crystal  symmetry  system  functional  remark  result
GaZnAgTe3  #8  Zn-on-Ga antisite defect  HSE06  -  E(0/-) - E_VBM 0.03 eV; E_CBM - E(0/-) 0.94 eV
Sr2GeSe4  #40  Dy-for-Sr substitution, site 4a at 0 0 0  r²SCAN+rVV10 with HSE06 band edges  -  number of unpaired non-4f electrons (q = +1) 0.00; number of unpaired non-4f electrons (q = 0) 1; number of unpaired non-4f electrons (q = -1) 0.00
rutile SnO2  P42/mnm  Zn on Sn's site next to Zn on Sn's site  HSE06  -  association energy for Zn_{Sn}[2-] + Zn_{Sn}[-] → (Zn_{Sn}-Zn_{Sn})[3-] (> 0 is attractive) -0.02 eV
Bi3LuO6  #148  Co-for-Lu substitution, site 3a at 0 0 0, in the growth that favours it most  r²SCAN with HSE06 band edges  further charges may be stable; Its formation energy is below zero at every Fermi level, so either the crystal takes up this defect in bulk, or a competing phase that would limit it isn't listed  E_form (E_F at midgap) -0.30 eV